## Rh<sub>3</sub>PdIn<sub>4</sub> in R-3m, #166
r2SCAN results
⟨q<sub>Bader</sub>⟩(Rh): -0.71 e
⟨q<sub>Bader</sub>⟩(Pd): -0.57 e
⟨q<sub>Bader</sub>⟩(In): 0.67 e

## Ag<sub>2</sub>NiBr<sub>6</sub> in P2<sub>1</sub>/c, #14
r2SCAN+U+rVV10 results
⟨q<sub>Bader</sub>⟩(Ag): 0.66 e
⟨q<sub>Bader</sub>⟩(Ni): 1.01 e
⟨q<sub>Bader</sub>⟩(Br): -0.39 e

## BiCdO<sub>2</sub>At in P2<sub>1</sub>/m, #11
r2SCAN+rVV10 results
⟨q<sub>Bader</sub>⟩(Bi): 1.78 e
⟨q<sub>Bader</sub>⟩(Cd): 1.18 e
⟨q<sub>Bader</sub>⟩(O): -1.23 e
⟨q<sub>Bader</sub>⟩(At): -0.50 e

## La4CTe in C2/c
r2SCAN results
⟨q<sub>Bader</sub>⟩(La): 0.89 e
⟨q<sub>Bader</sub>⟩(C): -2.02 e
⟨q<sub>Bader</sub>⟩(Te): -1.56 e

## Fe14CoAl in Cmmm
r2SCAN results
⟨q<sub>Bader</sub>⟩(Fe): -0.07 e
⟨q<sub>Bader</sub>⟩(Co): -0.29 e
⟨q<sub>Bader</sub>⟩(Al): 1.33 e

## LiSr<sub>2</sub>Pt<sub>4</sub>Ge<sub>3</sub> in P-4m2, #115
r2SCAN results
⟨q<sub>Bader</sub>⟩(Li): 0.85 e
⟨q<sub>Bader</sub>⟩(Sr): 1.43 e
⟨q<sub>Bader</sub>⟩(Pt): -1.11 e
⟨q<sub>Bader</sub>⟩(Ge): 0.24 e

## yttrium pentaborate (YB<sub>5</sub>O<sub>9</sub>) in P2<sub>1</sub>/c, #14
r2SCAN results
⟨q<sub>Bader</sub>⟩(Y): 2.38 e
⟨q<sub>Bader</sub>⟩(B): 2.44 e
⟨q<sub>Bader</sub>⟩(O): -1.62 e

## ordered Sr<sub>0.5</sub>Ca<sub>0.5</sub>Pd<sub>2</sub>In in P-6m2, #187
r2SCAN results
⟨q<sub>Bader</sub>⟩(Sr): 1.39 e
⟨q<sub>Bader</sub>⟩(Ca): 1.40 e
⟨q<sub>Bader</sub>⟩(Pd): -0.85 e
⟨q<sub>Bader</sub>⟩(In): 0.30 e